Simulation summary

At the HISS level, RhPt2CuNi4 (I4/mmm) (remark: doubtful: it includes the strain energy of another functional's geometry) shows an E_mix (ref. RhPt2Cu5 and RhPt2Ni5, both I4/mmm) of 22.67 meV per atom.